We ran HSE03 on the (001) surface of TaSn (P213) (10.8 Å film) and found that its calculated energy band gap is 0.00 eV.